First-principles data

When a Si0.40625Ge0.59375/Si0.5625Ge0.4375 heterostructure, (001) orientation, at the in-plane lattice constant of Ge is calculated with HSE06 + SOC, the conduction band offset ΔEc (positive if lower in Si0.40625Ge0.59375) is -0.151 eV, the valence band offset ΔEv (positive if lower in Si0.5625Ge0.4375) is 0.0800 eV, the calculated band gap of Si0.40625Ge0.59375 is 0.710 eV and the calculated band gap of Si0.5625Ge0.4375 is 0.640 eV.
When a BaTiO3 (110) [P4mm]/SrCN2 (01-12) [R-3m] stack is calculated with r²SCAN+rVV10, the W_sep is 1.42 J m-2 and the shortest interfacial contact distance is 2.23 Å.
We ran r²SCAN+rVV10 on Pm-3m SrTl(111) on P-3m1 Er2O2Se(0001) and found that its shortest interfacial contact distance is 2.49 Å and its interfacial dipole is 0.799 eV.
When V on AlAs(001) is calculated with r²SCAN, the interface energy is 0.640 J m-2.
When a Fe (110) [Im-3m]/BeP2 (11-1) [C2/c] stack is calculated with r²SCAN+rVV10 (remark: this method failed a lab check: work of separation), the W_sep is 2.45 J m-2.
When an ErAs (100) [Fm-3m]/Sb2Se3 (100) [Pnma] stack is calculated with r²SCAN+rVV10, the shortest interfacial contact distance is 2.85 Å and the interfacial dipole is -0.228 eV.
In the lab, Pt on Si shows a Schottky barrier for electrons of 0.9 eV (n-type) and a Schottky barrier for holes of 0.25 eV (p-type; thin platinum silicide layer forms at interface). When Pt on a Si (111) substrate is calculated with r²SCAN with HSE06 band edges, the n-SBH is 0.665 eV and the p-SBH is 0.454 eV.
We ran r²SCAN+rVV10 with HSE06 band edges on Fm-3m Ni(110) on P42/mnm GeO2(100) (remark: this method failed a lab check: a barrier's change between two metals on one substrate) and found that its n-SBH is 0.817 eV and its p-SBH is 2.93 eV.
When Rh(111) on LiF(001) (rock salt structure) is calculated with r²SCAN+rVV10 (remark: this method failed a lab check: a work of adhesion's change between two substrates), the W_sep is 0.450 J m-2, the work of adhesion Wad (at most 2γ_metal) is 0.454 J m-2 and the Young–Dupré contact angle is 146 degrees.
When a (11-22) slab of Lu5Ga3 [P6_3/mcm] is calculated with r²SCAN, the surface energy per unit area is 1.2 J m-2.
We ran r²SCAN+rVV10 with HSE06 band edges on K (110) [Im-3m]/InSe (0001) [P6_3/mmc] (remark: this method failed a lab check: a barrier's change between two metals on one substrate) and found that its n-SBH is 0.0456 eV and its p-SBH is 1.08 eV.
When a K2Se3 (100) [Cmc2_1]/CdSnAs2 (110) [I-42d] stack is calculated with r²SCAN+rVV10, the W_sep is 0.629 J m-2, the shortest interfacial contact distance is 2.43 Å and the interfacial dipole is -0.267 eV.
When Ca4Al6O13 (100) [I-43m] on a BaAgP (10-10) [P6_3/mmc] substrate is calculated with r²SCAN+rVV10 with HSE06 band edges, the valence band offset ΔEv (positive if lower in BaAgP) is -4.39 eV and the conduction band offset ΔEc (positive if lower in BaAgP) is 0.474 eV.
We ran r²SCAN+rVV10 with HSE06 band edges on AlGaAs2 (112) [P-4m2] [zincblende (110)] on a LaGaO3 (100) [Pnma] substrate and found that its valence band offset ΔEv (positive if lower in LaGaO3) is 3.89 eV and its conduction band offset ΔEc (positive if lower in LaGaO3) is 0.133 eV.
We ran r²SCAN+rVV10 with HSE06 band edges on ZrNI on MoTeSe (remark: this method failed a lab check: barrier for holes) and found that its valence band offset ΔEv (positive if lower in ZrNI) is -0.368 eV.
We ran r²SCAN with HSE06 band edges on MgTa on amorphous Al2O3 (remark: a learned potential made the glass; doubtful) and found that its p-SBH is 4.88 eV.
We ran r²SCAN+rVV10 with HSE06 band edges on AlGaAs2 (112) [P-4m2] [zincblende (110)] on a Ge (110) [Fd-3m] substrate, coincidence cell 2 and found that its valence band offset ΔEv (positive if lower in Ge) is -0.926 eV and its conduction band offset ΔEc (positive if lower in Ge) is 0.153 eV.
We ran r²SCAN on an Au3Hf gate on amorphous Al2O3 (remark: a learned potential made the glass) and found that its work function of the separated electrode is 4.25 eV and its unrelaxed Wad is 1.43 J m-2.
When Ba0.5Ca0.5HfO3/SrSnO3 on SrZrO3(001) is calculated with a dielectric-dependent hybrid + SOC, the valence band offset ΔEv (positive if lower in SrSnO3) is 0.104 eV, the calculated band gap of Ba0.5Ca0.5HfO3 is 6.07 eV and the calculated band gap of SrSnO3 is 4.02 eV.
When Y2BiO2 (103) [I4/mmm]/MgO (100) [Fm-3m] is calculated with r²SCAN+rVV10 with HSE06 band edges (remark: this method failed a lab check: a barrier's change between two metals on one substrate), the n-SBH is 3.05 eV and the p-SBH is 3.65 eV.
When monolayer GeS supported on W (110) is calculated with r²SCAN+rVV10 with HSE06 band edges (remark: the sheet didn't stay whole; this method failed a lab check: a barrier's change between two contacts, against spectra), the n-SBH is 1.02 eV and the p-SBH is 1.38 eV.
We ran r²SCAN+rVV10 with HSE06 band edges on Pm-3m TmIn3(111) on P-3m1 BaMg2As2(0001) (remark: this method failed a lab check: a barrier's change between two metals on one substrate; 4f levels left out) and found that its n-SBH is 0.424 eV and its p-SBH is 1.15 eV.
When Ca2SiO4 (110) [Pnma] on a BaAgSb (10-12) [P6_3/mmc] substrate is calculated with r²SCAN+rVV10 with HSE06 band edges, the valence band offset ΔEv (positive if lower in BaAgSb) is -3.19 eV and the conduction band offset ΔEc (positive if lower in BaAgSb) is 2.39 eV.
We ran r²SCAN+rVV10 with HSE06 band edges on Cmcm AgCuS(110) on Cmcm La3TaO7(100), fit 3 and found that its valence band offset ΔEv (positive if lower in La3TaO7) is 1.73 eV and its conduction band offset ΔEc (positive if lower in La3TaO7) is -2.07 eV.
When Im-3m Na(110) on P63/mmc ScTe(10-11) is calculated with r²SCAN+rVV10, the W_sep is 0.805 J m-2, the shortest interfacial contact distance is 3.08 Å and the contact potential is -1.10 eV.
When I4/mmm Pt2Si(112) on P-4m2 AlInP2(112) [zincblende (110)] is calculated with r²SCAN+rVV10, the shortest interfacial contact distance is 2.34 Å and the interfacial dipole is 0.691 eV.
When a GaN/In0.1875Ga0.8125N heterostructure, (10−10) orientation, at the in-plane lattice constant of ZnO is calculated with HSE06 + SOC, the conduction band offset ΔEc (positive if lower in GaN) is -0.437 eV, the calculated band gap of GaN is 3.05 eV and the calculated band gap of In0.1875Ga0.8125N is 2.44 eV.
When ZrW2 (110) [Fd-3m]/Al2O3 (100) [C2/m] is calculated with r²SCAN+rVV10 with HSE06 band edges (remark: this method failed a lab check: a barrier's change between two metals on one substrate), the n-SBH is 1.27 eV and the p-SBH is 5.37 eV.
We ran r²SCAN+rVV10 with HSE06 band edges on YSF (10-10) [P6_3/mmc] on an AlGaAs2 (100) [P-4m2] [zincblende (110)] substrate and found that its valence band offset ΔEv (positive if lower in AlGaAs2) is -1.78 eV and its conduction band offset ΔEc (positive if lower in AlGaAs2) is -0.000927 eV.
When Im-3m Ta(100) on R-3c ZnCO3(10-14) is calculated with r²SCAN+rVV10 (remark: this method failed a lab check: work of separation), the W_sep is 1.45 J m-2.
We ran r²SCAN+rVV10 on I4/mmm SrGa4(101) on Pnma SnSe(100) and found that its shortest interfacial contact distance is 2.97 Å and its interfacial dipole is -1.33 eV.
When P63/mmc Sr(10-11) on Ibam SiSe2(010) is calculated with r²SCAN+rVV10 with HSE06 band edges (remark: this method failed a lab check: a barrier's change between two metals on one substrate), the n-SBH is 0.558 eV and the p-SBH is 2.10 eV.